First-principles data

Crystal & Case & Theory & Remark & Result \\
\hline
Y2O3 in the amorphous state & one N2 molecule & r2SCAN+rVV10 & not checked against measurements; a learned potential made the glass; in some cells the gas is partly an ion, which semilocal DFT favours, or a lower path may be missing, or one of the path's saddles is unconfirmed, so the barrier may be too low & permeation energy barrier ΔE_perm (top of the easiest pathway through the glass, with the free gas as zero), median value for 5 cells 3.31 eV; gas permeation activation barrier with zero-point vibrational energy (free gas to the highest point on the easiest path through the amorphous matrix, median for 5 cells) 3.38 eV \\
TiSi2O6 in the amorphous state & one CO molecule, at one cell's bottleneck, in a ring of 2 Ti, 4 Si and 6 O atoms, centred 1.91 Å from the nearest atom of the undisturbed glass, closest contact O to O 2.55 Å & rev-vdW-DF2 on r2SCAN+rVV10 geometries & not checked against measurements; a learned potential made the glass & permeation barrier (highest point on the lowest-barrier path through the glass, relative to the free gas) 1.06 eV \\
amorphous SiOₓ with x = 1.75 (modelled as Si40O70) & one NH3 molecule, at one cell's bottleneck, in a ring of 7 Si and 7 O atoms, centred 1.78 Å from the nearest atom of the undisturbed glass, closest contact N to Si 1.93 Å & r2SCAN+rVV10 & not checked against measurements; the glass is a bond-switching model & permeation barrier (highest point on the lowest-barrier path through the glass, relative to the free gas) 0.42 eV; diffusion barrier (highest point on the lowest-barrier path through the glass, relative to the lowest-energy site) 1.11 eV; zero-point contribution to the permeation barrier 0.16 eV \\
WO3 in the amorphous state & one N2 molecule, in the limiting constriction of one cell, whose centre lies 2.89 Å from the nearest atom of the undistorted network, shortest contact 3.00 Å for N···O & r2SCAN+rVV10 & not checked against measurements; a learned potential made the glass; its cells are open ones, with large voids; what the saddle joins is unconfirmed; a lower path may be missing; the top is approximate, as no saddle converged & permeation barrier (highest point on the lowest-barrier path through the glass, relative to the free gas) -0.15 eV; zero-point contribution to the permeation barrier 0.02 eV \\
Na2Si2O5 in the amorphous state & one Ar atom, at one cell's bottleneck, in a ring of 2 Na, 4 Si and 6 O atoms, centred 2.14 Å from the nearest atom of the undisturbed glass, closest contact Ar to O 2.58 Å & r2SCAN on r2SCAN+rVV10 geometries & not checked against measurements; a learned potential made the glass & permeation barrier (highest point on the lowest-barrier path through the glass, relative to the free gas) 1.89 eV; diffusion barrier (highest point on the lowest-barrier path through the glass, relative to the lowest-energy site) 1.94 eV \\
amorphous CaMgSi2O6 & one H2 molecule, at one cell's bottleneck, in a ring of 1 Mg, 4 Si and 5 O atoms, centred 1.88 Å from the nearest atom of the undisturbed glass, closest contact H to Mg 1.98 Å & r2SCAN+rVV10 & not checked against measurements; a learned potential made the glass; bonds of the glass change; a lower path may be missing & permeation barrier (highest point on the lowest-barrier path through the glass, relative to the free gas) 0.98 eV; diffusion barrier (highest point on the lowest-barrier path through the glass, relative to the lowest-energy site) 0.97 eV; zero-point contribution to the permeation barrier 0.22 eV \\
HfAl2O5 in the amorphous state & one N2 molecule & rev-vdW-DF2 on r2SCAN+rVV10 geometries & not checked against measurements; a learned potential made the glass; for the intact gas, which may also react with the glass; in some cells the gas is partly an ion, which semilocal DFT favours, or one of the path's saddles is unconfirmed, so the barrier may be too low, or a lower path may be missing, or the gas reacts beyond the saddle & permeation energy barrier ΔE_perm (top of the easiest pathway through the glass, with the free gas as zero), median value for 5 cells 4.69 eV \\
amorphous Al3O3N & one Kr atom, at one cell's bottleneck, in a ring of 5 Al, 3 N and 2 O atoms, centred 1.85 Å from the nearest atom of the undisturbed glass, closest contact Kr to Al 2.33 Å & rev-vdW-DF2 on r2SCAN+rVV10 geometries & not checked against measurements; a learned potential made the glass; bonds of the glass change; a lower path may be missing & permeation barrier (highest point on the lowest-barrier path through the glass, relative to the free gas) 7.69 eV; diffusion barrier (highest point on the lowest-barrier path through the glass, relative to the lowest-energy site) 4.81 eV \\
GeSe2 in the amorphous state & one CH4 molecule, in the limiting constriction of one cell, whose centre lies 2.13 Å from the nearest atom of the undistorted network, shortest contact 2.56 Å for H···Se & PBE0-D3(BJ) on r2SCAN+rVV10 geometries & not checked against measurements; a learned potential made the glass & permeation barrier (highest point on the lowest-barrier path through the glass, relative to the free gas) 0.74 eV; diffusion barrier (highest point on the lowest-barrier path through the glass, relative to the lowest-energy site) 1.04 eV \\
TiO2 in the amorphous state & one N2 molecule, at one cell's bottleneck, in a ring of 7 Ti and 7 O atoms, centred 1.51 Å from the nearest atom of the undisturbed glass, closest contact N to Ti 2.21 Å & r2SCAN+rVV10 & not checked against measurements; a learned potential made the glass; bonds of the glass change; a lower path may be missing & permeation barrier (highest point on the lowest-barrier path through the glass, relative to the free gas) 3.67 eV; diffusion barrier (highest point on the lowest-barrier path through the glass, relative to the lowest-energy site) 2.61 eV; zero-point contribution to the permeation barrier 0.08 eV \\
amorphous La2Si2O7 & one He atom, at one cell's bottleneck, in a ring of 2 La, 2 Si and 4 O atoms, centred 1.91 Å from the nearest atom of the undisturbed glass, closest contact He to O 2.24 Å & r2SCAN on r2SCAN+rVV10 geometries & not checked against measurements; a learned potential made the glass & permeation barrier (highest point on the lowest-barrier path through the glass, relative to the free gas) 1.03 eV; diffusion barrier (highest point on the lowest-barrier path through the glass, relative to the lowest-energy site) 0.92 eV \\
LaAlO3 in the amorphous state & one Ar atom, at one cell's bottleneck, in a ring of 3 Al, 2 La and 5 O atoms, centred 1.95 Å from the nearest atom of the undisturbed glass, closest contact Ar to O 2.56 Å & r2SCAN on r2SCAN+rVV10 geometries & not checked against measurements; a learned potential made the glass; bonds of the glass change & permeation barrier (highest point on the lowest-barrier path through the glass, relative to the free gas) 3.17 eV; diffusion barrier (highest point on the lowest-barrier path through the glass, relative to the lowest-energy site) 2.05 eV \\
GeS2 in the amorphous state & one CH4 molecule, in the limiting constriction of one cell, whose centre lies 2.3 Å from the nearest atom of the undistorted network, shortest contact 2.63 Å for H···S & rev-vdW-DF2 on r2SCAN+rVV10 geometries & not checked against measurements; a learned potential made the glass; the top is approximate, as no saddle converged & permeation barrier (highest point on the lowest-barrier path through the glass, relative to the free gas) 0.52 eV; diffusion barrier (highest point on the lowest-barrier path through the glass, relative to the lowest-energy site) 0.87 eV \\
a-SiO_x with x = 1.5 (simulation cell: Si44O66) & one NH3 molecule, at one cell's bottleneck, in a ring of 10 Si and 4 O atoms, centred 1.7 Å from the nearest atom of the undisturbed glass, closest contact H to O 1.98 Å & r2SCAN on r2SCAN+rVV10 geometries & not checked against measurements; the glass is a bond-switching model; for the intact gas, which may also react with the glass; a lower path may be missing & permeation barrier (highest point on the lowest-barrier path through the glass, relative to the free gas) 0.80 eV; diffusion barrier (highest point on the lowest-barrier path through the glass, relative to the lowest-energy site) 1.26 eV \\
amorphous Al2O3 & one triplet O2 molecule, at one cell's bottleneck, in a ring of 5 Al and 5 O atoms, centred 1.92 Å from the nearest atom of the undisturbed glass, closest contact O to Al 2.14 Å & r2SCAN+rVV10 & not checked against measurements; a learned potential made the glass; the search can miss sites where the gas takes an electron or reacts; for the intact gas, which may also react with the glass; the gas is partly an ion, which semilocal DFT favours; some of the gas's spin passes to the glass; a lower path may be missing & permeation barrier (highest point on the lowest-barrier path through the glass, relative to the free gas) 3.77 eV; diffusion barrier (highest point on the lowest-barrier path through the glass, relative to the lowest-energy site) 3.34 eV; zero-point contribution to the permeation barrier 0.06 eV \\
SnO2 in the amorphous state & one N2 molecule & r2SCAN on r2SCAN+rVV10 geometries & not checked against measurements; a learned potential made the glass; for the intact gas, which may also react with the glass; in some cells a lower path may be missing, or what the saddle joins is unconfirmed, or the top is approximate, as no saddle converged & permeation energy barrier ΔE_perm (top of the easiest pathway through the glass, with the free gas as zero), median value for 5 cells 5.19 eV; 5-cell median of the bottleneck energy on the easiest diffusion path through the glass, relative to the most stable site 3.13 eV \\